First-principles data

CaP4 (P21/c), (010) surface, 5.2 Å film; GGA-PBEsol; IP 5.15 eV